Simulation summary

α-Al2O3, F_{O}–Mg_{Al} pair, charge -1, spin 1/2, about C1 symmetry, nucleus: F with 1 Al at 1.73 Å and 1 Mg at 1.94 Å, part of the defect, 2.62 Å from the atom with the most spin | HSE06 (remark: this charge is never the stable one; in a test radical the isotropic part was over 25% off the all-electron value) | ¹⁹F principal hyperfine coupling constant (smallest in magnitude): 1578 MHz | ¹⁹F principal hyperfine coupling constant (intermediate in magnitude): 1587 MHz | largest-magnitude principal value of the ¹⁹F hyperfine tensor: 2003 MHz | core contribution to the ¹⁹F Fermi-contact hyperfine coupling: -59.8 MHz
zircon (ZrSiO4), F_{O}–V_{O} pair, charge 0, spin 1/2, about Cs symmetry, nucleus: F with 2 Zr at 2.09 to 2.28 Å and 1 Si at 2.33 Å, part of the defect, 2.33 Å from the atom with the most spin | HSE06 (remark: this charge is never the stable one; in a test radical the isotropic part was over 25% off the all-electron value) | ¹⁹F principal hyperfine coupling constant (smallest in magnitude): 346 MHz | ¹⁹F principal hyperfine coupling constant (intermediate in magnitude): 347 MHz | largest-magnitude principal value of the ¹⁹F hyperfine tensor: 485 MHz | core contribution to the ¹⁹F Fermi-contact hyperfine coupling: -22.8 MHz